{"compound": "HfO2 (amorphous, 6.7 surface OH per nm²)", "system": "N atom (bonded to H, C and N) of intact adsorbed 1,2,4-triazole, coverage = 0.84/nm2", "method": "HSE06 ΔSCF on r²SCAN+rVV10 geometries", "remark": "not checked against measurements; one small patch, and a learned potential made the glass", "core-level N 1s binding-energy shift (relative to N bonded to H, C and N in gaseous triazole) [eV]": -1.18}
{"compound": "a-Ga-Zn-O (cation ratio Ga:Zn = 5:1)", "system": "O atom (bonded to 2 Ga and 1 Zn at 1.86 to 2.04 Å) (the lower in coupling of 2 such), defect-free, melt-quenched sample 2", "method": "LAK on r²SCAN geometries", "remark": "such values missed their lab check; a learned potential made the glass", "¹⁷O quadrupole coupling constant (C_Q) [MHz]": 4.97}
{"compound": "AlNi", "space_group": "Pm-3m, cubic", "system": "stretched along [100] with all other stress components relaxed to a constant 8 GPa hydrostatic pressure, stress and strain in excess of their hydrostatic values", "method": "PBEsol", "σ_true at 15% tensile strain [GPa]": 10.1, "σ_true at 17.5% tensile strain [GPa]": 11.5, "σ_true at 20% tensile strain [GPa]": 12.7, "σ_true at 22.5% tensile strain [GPa]": 14.0, "σ_true at 25% tensile strain [GPa]": 16.2, "σ_true at 27.5% tensile strain [GPa]": 18.8}
{"compound": "the reaction Mo(NH3)Br2* → MoBr2* + NH3* on Mo/N-terminated β-Mo2N(001)", "method": "RPBE//rev-vdW-DF2", "intrinsic activation energy of the surface step, from the adsorbed reactant [eV]": 0.96}
{"compound": "Cu(110) surface carrying 22.3 adsorbed fluorine atoms per nm², with no termination before adsorption", "system": "removal of one surface atom as CuF(g), 0.72 nm² surface cell", "method": "r²SCAN+rVV10", "remark": "not checked against measurements; a rebuilt layer, which a real surface needn't reach; an upper bound", "E_rem, lowest value among the sites found, any ligands sourced from the surface [eV]": 3.64}
{"compound": "polar Pca2_1 Hf0.5Zr0.5O2(001) slab between the Ta faces of two TaN(111) electrodes shorted together", "system": "8 cation layers, ordered alloy, rock-salt TaN strained to match the film, abrupt interfaces, single domain, polarization referenced to cubic fluorite", "method": "PBEsol on r²SCAN+rVV10 geometries", "remark": "the same calculation in r2SCAN+rVV10 missed its lab check; an electrode reconstructed; includes any change in the interface's bonding", "n-type SBH difference between polarization states (away from minus toward the electrode) [eV]": -0.57}
{"compound": "Ru(0001) surface with a 1/4 ML p(2×2) oxygen adlayer in hcp hollow sites", "system": "surface Ru atom (bonded to O and 9 Ru, and to Cl of the adsorbate; 1.1 Å below the adsorbate-free surface's top heavy atom; one of 2 alike) beside intact adsorbed MoOCl4, coverage = 0.99/nm2", "method": "PBEsol ΔSCF on r²SCAN+rVV10 geometries", "remark": "its lab check passed, but had no case like this; at best metastable, as a reacted form is lower", "binding energy of the Ru 3d5/2 photoemission line (zero at the Fermi level, calibrated using one measured line) [eV]": 280.15, "Ru 3d5/2 core-level shift with respect to the substrate line [eV]": 0.16}
{"compound": "a-SiO2 with an OH site density of 4.1 sites/nm²", "system": "MoOCl4 adsorbed on a full inhibitor layer of acetic acid (bound by AcOH + OH* → C2H3O2* + H2O; 3.4 per nm²), surface cell area 1.45 nm², p = 10 Pa", "method": "transition-state theory on rev-vdW-DF2//r²SCAN+rVV10", "remark": "not checked against measurements; one patch of a glass that a learned potential made; the slab has a lower form; with estimated vibrations", "log10(equilibrium coverage) of the molecularly adsorbed species at 400 °C, as a fraction of sites and with reactions neglected": -7.3}
{"compound": "bixbyite In2O3", "system": "Mn_i migration, path: the lowest for long-range travel, charge +3", "method": "PBEsol", "remark": "depends on the cell's size; a rival form or path lies close; the supercell may bias an open shell's anisotropy; not checked against measurements", "lowest principal value of the elastic dipole difference, saddle point minus orientation-averaged ground state (positive = expansive) [eV]": 3.8, "middle eigenvalue of ΔP = P_saddle − ⟨P_ground state⟩, with ⟨ ⟩ the average over orientations (positive for lattice expansion) [eV]": 6.0, "highest principal value of the activation elastic dipole tensor (saddle point minus orientation-averaged ground state, positive for expansion) [eV]": 6.0}
{"compound": "the gas-phase silylation Rh(CH2CHCH2)(CO)2 + SiH4 → Rh(SiH3)(CO)2 + CH3CHCH2", "method": "ωB97X-D3(BJ)", "length of the new rhodium–silicon bond in the first reaction product [Å]": 2.29, "Rh–Si Mayer bond order in the first product (new bond)": 1.06, "q_Rh (Hirshfeld, product 1) [e]": 0.07, "length of the newly formed H–C bond in the second product [Å]": 1.10, "Mayer bond order between the newly bonded H and C atoms in the second product": 0.96}
{"compound": "Al7GaN8", "space_group": "Cm, monoclinic", "system": "substitutional W impurity at the Al site (W_Al), ordered-alloy cell, site 4b, N coordination number 4, mean interatomic distance to these N atoms 1.89 Å", "method": "HSE06", "remark": "a charge may not be stable", "lowest thermodynamically stable charge state [e]": -2}
{"compound": "V_O in a-InGaZnO4 (cooling rate 270 K/ps)", "system": "site average", "method": "HISS + transition-state theory with r²SCAN prefactors", "remark": "a learned potential made the glass; not checked against measurements; in r2SCAN it would probably ionise first at most sites; a larger cell would probably lower r2SCAN's barrier at most sites", "log10 of the vacancy hop rate (s⁻¹), lowest-barrier hop, charge state 0, 100 °C": -11.1, "log10 of the vacancy hop rate (s⁻¹), lowest-barrier hop, charge state 0, 250 °C": -3.9, "log10 of the vacancy hop rate (s⁻¹), lowest-barrier hop, charge state 0, 400 °C": 0.1}
{"compound": "vapor-phase WCl(NH2) splitting into neutral WCl and NH2 fragments", "method": "B2GP-PLYP-D3(BJ)//ωB97X-D3(BJ)", "remark": "not checked against measurements; a ground state's spin is unsure", "ΔE_diss(0 K) [eV]": 4.26}
{"compound": "a-In-Zn-O (cation ratio In:Zn = 2:1)", "system": "O atom (bonded to 2 In and 1 Zn; 3.78 Å from the defect) at an O vacancy (charge 0; the missing O was bonded to 3 In; nearest metals In at 1.6 Å, In at 2.0 Å, In at 2.3 Å, In at 3.6 Å and In at 3.6 Å)", "method": "r2SCAN", "remark": "such values missed their lab check; a learned potential made the glass; it may ionize in a larger cell", "¹⁷O quadrupole coupling constant (C_Q) [MHz]": 5.05, "η (EFG)": 0.48}
{"compound": "a-Ta2O5 with an OH site density of 4.7 sites/nm²", "system": "(1-ethyl-1,4-cyclohexadiene)(ethylbenzene)ruthenium adsorbed, 1.27 nm² supercell", "method": "rev-vdW-DF2//r²SCAN+rVV10", "remark": "not checked against measurements; one patch of a glass that a learned potential made; the slab has a lower form", "molecular adsorption energy (negative if bound) [eV]": -1.26}
{"compound": "Al2Cu", "space_group": "I4/mcm, tetragonal", "system": "substitutional Mg impurity at the Cu site (Mg_Cu)", "method": "r2SCAN", "relaxation volume in a 192-site supercell [Å^3]": 13.1, "minimum interatomic distance between the defect atom and Cu [Å]": 2.41, "Bader charge on the Mg point-defect atom [e]": 1.51}
{"compound": "the aqueous equilibrium [CoF(H2O)5]⁺ ⇌ [CoF(OH)(H2O)4] + H⁺", "method": "ωB97M-V/SMD//B3LYP-D4 with no outer waters and a literature proton hydration energy", "remark": "this method missed its lab check; the method's mean absolute error on like measurements is 4.1 log units", "pK_a at 25 °C": 10.7, "standard Gibbs free energy of reaction at 25 °C [kJ/mol]": 61.3}
{"compound": "4H-SiC", "system": "interstitial Sn (Sn_i), ground-state configuration along the migration path", "method": "r2SCAN", "remark": "a rival form or path lies close; not checked against measurements", "relaxation volume in charge state +2 with the Fermi level at the valence band maximum [Å^3]": 21.2, "relaxation volume ΔV_rel of the +2 charge state, Fermi energy at the conduction band edge [Å^3]": 21.9}
{"compound": "gas-phase dissociative electron attachment e⁻ + LaCp → La + Cp⁻", "method": "CCSD(T)//ωB97X-D3(BJ)", "remark": "not checked against measurements; a ground state's spin is unsure; spin-contaminated; an atom's spin-orbit lowering may be too small", "minimum energy thermochemically required for the reaction at 0 K [eV]": 2.29}
{"compound": "otherwise Cl-covered Si(001)-2×1", "system": "reaction NH3(g) → NH2* + H* (dissociative adsorption) at the two atoms of one dimer (bare Si and bare Si), 2.36 nm² cell", "method": "rev-vdW-DF2//r²SCAN+rVV10", "remark": "not checked against measurements", "ΔE_ads of the pre-reaction complex (negative when bound) [eV]": -1.88, "reaction energy ΔE (separated reactants → product) [eV]": -2.39}
{"compound": "SrTiO3/SrZrO3 superlattice (perovskite structure, (111) orientation)", "system": "2 and 2 cation planes in turn, stress-free, space group Pc, pseudocubic axes a ≤ b ≤ c", "method": "PBEsol on r²SCAN+rVV10 geometries", "remark": "not checked against measurements", "average BEC of Sr along a [e]": 2.48, "average Born dynamical charge of Sr along b [e]": 2.53, "mean Born effective charge Z*_cc of Sr [e]": 2.53, "average BEC of Ti along a [e]": 6.67, "average Born dynamical charge of Ti along b [e]": 6.67, "mean Born effective charge Z*_cc of Ti [e]": 6.67}
{"compound": "Ir", "space_group": "Fm-3m", "system": "cleavage on the (310) plane, cut between atomic planes 0.61 Å apart", "method": "r2SCAN", "rigid decohesion energy at an opening of 0.15 Å [J/m^2]": 0.217, "rigid decohesion energy at an opening of 0.3 Å [J/m^2]": 0.717, "rigid decohesion energy at an opening of 0.45 Å [J/m^2]": 1.342, "rigid decohesion energy at an opening of 0.51 Å [J/m^2]": 1.603, "rigid decohesion energy at an opening of 0.6 Å [J/m^2]": 1.992, "rigid decohesion energy at an opening of 0.8 Å [J/m^2]": 2.818}
{"compound": "gaseous SnH3(SH)", "system": "name: trihydrido(sulfanyl)tin", "method": "ωB97M-V//ωB97X-D3(BJ)", "energy change on structural relaxation of the cation after vertical ionization [eV]": -0.33}
{"compound": "bare TiSi2 (001) substrate (C54 phase)", "system": "reacted H2O2 (split into OH (on Ti) and OH (on Si and Ti)), coverage = 0.64/nm2", "method": "r²SCAN on r²SCAN+rVV10 geometries", "remark": "the thin slab distorts; the surface is metastable, as it has a lower form; other products may be lower", "Φ (with adsorbate) [eV]": 3.75}
{"compound": "Cl_O in an amorphous-HfO2 stack between TiN(001) electrodes carrying 5.2×10¹⁴ additional O per cm²", "system": "at interface 1, 2.3 Å away from the last atomic plane of the electrode, bonded to 1×Hf and 1×Ti, 8.6×10¹³ cm⁻²", "method": "HSE06", "remark": "one site in one model", "Bader electrons gained by the electrode from the defect": 0.36, "Bader charge on Cl [e]": -0.70}
{"compound": "4-formula-unit SrTiO3 perovskite supercell with 1 La substituted for Sr and 1 Al for Ti", "system": "lowest-energy configuration found, (001) film under -3% biaxial strain, space group P2, pseudocubic axes with a ≤ b", "method": "r²SCAN+rVV10", "remark": "not checked against measurements; for one orientation of the dopants", "lattice constant a [Å]": 3.749, "unit cell parameter b [Å]": 3.749, "unit-cell dimension c [Å]": 3.978, "cell volume per formula unit [Å^3]": 55.92, "mean octahedron–anion–octahedron bond angle [degrees]": 170.0}
{"compound": "shorted metal-ferroelectric-metal structure of Pca2_1 Hf0.5Zr0.5O2(001) with W(110) as top and bottom electrodes", "system": "8 cation planes thick, ordered alloy, at +2% biaxial strain, bcc W strained to fit the film, abrupt single-domain model, polarization counted from cubic fluorite, at the interface that the polarization points toward", "method": "r²SCAN+rVV10", "remark": "not checked against measurements", "interlayer spacing between the last cation layer of the film and the first electrode layer [Å]": 2.54, "rumpling of the electrode's first atomic plane [Å]": 0.34, "net Bader charge on the half of the electrode adjacent to the interface [e/nm²]": -0.03, "average net charge on the film's outermost oxygen atoms from Bader analysis [e]": -1.26, "largest outward offset of the film's O from its terminal cation layer [Å]": 0.89}
{"compound": "isolated neutral Al–Ru atom pair", "system": "lowest electronic state found, relative to the separated-atom limit", "method": "scalar-relativistic Hartree-Fock", "remark": "not checked against measurements", "pair interaction energy at an interatomic distance of 0.5 Å [eV]": 1097.2, "pair interaction energy at an interatomic distance of 0.6 Å [eV]": 622.8, "pair interaction energy at an interatomic distance of 0.7 Å [eV]": 380.4, "pair interaction energy at an interatomic distance of 0.8 Å [eV]": 241.4, "pair interaction energy at an interatomic distance of 0.9 Å [eV]": 155.0, "pair interaction energy at an interatomic distance of 1 Å [eV]": 99.14}
{"compound": "clean Mo(110)", "system": "reaction MoO2Cl2 → MoOCl2* + O* at a full inhibitor layer of butanal (bound by butanal → C4H7O* + ½ H2; 5.9 per nm²), 1.54 nm² supercell", "method": "optB88-vdW//r²SCAN+rVV10", "remark": "not checked against measurements", "energy of the adsorbed products relative to the separated reactants [eV]": -1.24}
{"compound": "8-formula-unit BaTiO3 perovskite supercell with 4 Hf substituted for Ti", "system": "monoclinic Cc, single special quasirandom structure at zero stress, pseudocubic axes a ≤ b ≤ c", "method": "PBEsol on r²SCAN+rVV10 geometries", "remark": "not checked against measurements", "average BEC of Hf along a [e]": 6.26, "average Born dynamical charge of Hf along b [e]": 6.23, "mean Born effective charge Z*_cc of Hf [e]": 6.23, "average BEC of O along a [e]": -2.94, "average Born dynamical charge of O along b [e]": -2.92, "mean Born effective charge Z*_cc of O [e]": -2.92}
{"compound": "amorphous In-Ga-Zn oxide (In:Ga:Zn = 2:2:1)", "system": "O atom (bonded to 1 In, 2 Ga and 1 Zn; 3.81 Å from the defect) at interstitial H (charge -1; as H on metal; nearest metals In at 1.8 Å, In at 2.0 Å, Ga at 2.8 Å, In at 3.1 Å and Zn at 3.2 Å)", "method": "r2SCAN", "remark": "not checked against measurements; a learned potential made the glass; usually not the lowest form at this charge; without the cell's charged background, about 0.2 eV higher per unit of positive charge; with the core hole its sign may differ", "initial-state O 1s core-level binding energy shift relative to the O average in the defect-free film [eV]": 0.51, "O 1s binding energy shift in the initial-state approximation, relative to the same atom without the defect [eV]": -0.02}
{"compound": "δ-Ni2Si(100) (axes b < a < c), Ni-terminated: cyclo[C(CH2CH3)(SiH3)CHCHCHCH]* → cyclo[C(CH2CH3)(SiH2)CHCHCHCH]* + H*", "method": "r²SCAN+rVV10//rev-vdW-DF2", "remark": "not checked against measurements", "Δ_rE for separately adsorbed species [eV]": -0.22}